DFT results

| crystal | space group | system | expt. | theory | remark | result |
|---|---|---|---|---|---|---|
| ScIr2Ga7 | Fmmm | Al on the Ga site (Al_{Ga}) (4-fold site), 1 in 21 | - | r²SCAN | - | substitution energy -0.29 eV |
| MgZn5SSe5 | Cm | Sb on the Zn site (Sb_{Zn}) (site 1 of 5), 1 in 15 | - | vdW-DF2 | doubtful: it includes the strain energy of another functional's geometry | substitution energy 2.83 eV |
| Ba2TiSe4 | - | (100) film, about 7 Å thick (on the ordered crystal's own axes), with S for the outermost Se | - | PBEsol | - | mean distance to the nearest neighbour 2.691 Å; height between the outermost atoms 5.035 Å; distance from a replaced site to the nearest atom of the rest of the film 2.440 Å |
| CrMn2Ni (110) surface | P4/mmm | 4.1 Å film | - | r²SCAN | doubtful | work function 4.61 eV |
| YRuSn3 (100) surface | I4mm | 9.3 Å film | - | r²SCAN | doubtful: the cells may differ in a second way, such as a distortion that only some of them made, so their differences needn't come from the stated change | distance between the film's outermost nuclei 8.093 Å; shortest distance between two atoms 2.552 Å |
| Zr5Ga3 | P63/mcm | Al on the Ga site (Al_{Ga}), 8.33% Al | - | r²SCAN | - | density of states within about 0.4 eV of the Fermi level 0.877 states/eV per atom |
| FeNb2S6 | Cm | - | - | r2SCAN+D3(BJ) | - | energy of formation -1.02 eV/atom |
| HfFeGe (100) surface | I4/mmm | 5.6 Å film | - | r²SCAN | doubtful: it includes the strain energy of another functional's geometry | surface energy 2.37 J/m2 |
| Nb4CoAs (101) surface | P4/mcc | 7.8 Å film | - | r²SCAN | - | mean distance to the nearest neighbour 2.524 Å; distance between the film's outermost nuclei 6.685 Å; shortest distance between two atoms 2.360 Å |
| ScAg8 | I4/mmm | neutral interstitial Sc (Sc_{i}), 27-atom cell | - | HSE06 | - | density of states within about 0.4 eV of the Fermi level 0.389 states/eV per atom |
| rhombohedral perovskite LaCoO3 | - | neutral interstitial Li atom (Li_{i}), 40-atom cell, from the pure elements | - | r²SCAN | doubtful: the cells may be in different spin or electronic states, so their differences needn't come from the stated change | defect formation energy 0.74 eV |
| Rb4Au2O | C2/m | - | - | SevenNet-l3i5 (machine-learned potential) | - | shear modulus (Hill average) 6.69 GPa; Young's modulus (Hill average) 17.00 GPa; Poisson's ratio (Hill average) 0.270; longitudinal speed of sound in a polycrystal 2.058 km/s; transverse speed of sound in a polycrystal 1.154 km/s; elastic Debye temperature 116.4 K |
| Zr2N2Te | P63/mmc | (11-20) surface, 5.5 Å film | - | r2SCAN+SOC | - | electron affinity 4.76 eV |
| CdSnPSb | Cc | - | - | HSE06 | - | calculated widest gap near the Fermi level 0.595 eV; calculated gap between filled and empty levels 0.595 eV |
| Fe4Rh5Cu | P4/mmm | - | - | HSE06 | doubtful: it includes the strain energy of another functional's geometry | energy of formation -0.49 eV/atom |
| InGa2B2P5 | R3m | As substituting for P (site 5 of 5), 1 in 15 | - | r²SCAN | - | lattice constant a 3.665 Å; lattice constant c 46.08 Å; mean distance from the doped site to its nearest neighbour 2.046 Å; change in volume per atom 0.759 % |
| NbIr4Al5 | P4/mmm | - | - | PBEsol | - | density of states within about 0.2 eV of the Fermi level 0.257 states/eV per atom |
| CsBr3 (11-20) surface | R-3m | 16.0 Å film | - | r²SCAN | - | surface energy 0.09 J/m2 |
| Cd2SnO4 | Pbam | Ge on the Cd site (Ge_{Cd}), 1 in 8 | - | DD-RSH-CAM | - | calculated widest gap near the Fermi level 2.059 eV; calculated gap between filled and empty levels 2.059 eV |
| NbBi2KO6 | C2/c, monoclinic | K-site Rb, 1 in every 4 substituted | - | PET-OMat-S+D3(BJ) (machine-learned potential) | - | substitution energy 0.15 eV |
| Mg2GeSe4 | I-42m | - | Mg2GeSe4 (orthorhombic, Pnma): band gap 2.02 eV (single crystal) | mBJ | - | calculated widest gap near the Fermi level 2.757 eV; calculated gap between filled and empty levels 2.757 eV |
| CdZnSeTe | R3m | neutral Se vacancy, 28-atom cell | - | GW (G0W0 from r2SCAN) | - | calculated widest gap near the Fermi level 1.547 eV; calculated gap between filled and empty levels 1.547 eV |
| Ba4Au2S4BrCl | P2/m | - | - | LDA | doubtful: the cells may differ in a second way, such as a distortion that only some of them made, so their differences needn't come from the stated change | hole mass (harmonic mean over directions) 1.040 m_e |
| TiMo2Si2C5 | R3m | - | - | rev-vdW-DF2 | - | density of states within about 0.4 eV of the Fermi level 0.386 states/eV per atom |
| In3SeF7 | - | neutral F-site vacancy (V_{F}) (site 1 of 3) in a sheet, 33-atom cell, from the pure elements | - | r²SCAN | - | defect formation energy 5.02 eV |
| InAl2P3 | P3m1 | neutral Al vacancy (site 1 of 4), 48-atom cell, from the pure elements | - | r²SCAN | - | defect formation energy 5.05 eV |
| Li5AuO4 | C2/m | P substituting for O, 1 in 16 | - | DD-PBE0 | - | calculated widest gap near the Fermi level 2.649 eV; calculated gap between filled and empty levels 2.649 eV; net spin moment of the cell 1 μB; largest spin moment on one atom 0.417 μB |
| BaIrS2 | Cmcm | - | - | PBEsol | - | volume 23.8 Å³/atom |
| BaAuSn | P-6m2 | - | - | PBEsol | - | elastic Debye temperature 161.4 K |
| Cs2PdSb2 | C2/c | Au on the Pd site (Au_{Pd}), 1 in 6 | - | HSE06 | - | calculated widest gap near the Fermi level 0.827 eV; calculated gap between filled and empty levels 0.240 eV; net spin moment of the cell 1 μB; largest spin moment on one atom 0.107 μB |
| ScMnFe2C | P4/mmm | neutral C-site vacancy (V_{C}), 40-atom cell, from the pure elements | - | PBEsol | - | defect formation energy 2.24 eV |
| Y4Pd3Cu | Pmm2 | - | - | PBEsol | - | density of states within about 0.4 eV of the Fermi level 0.675 states/eV per atom |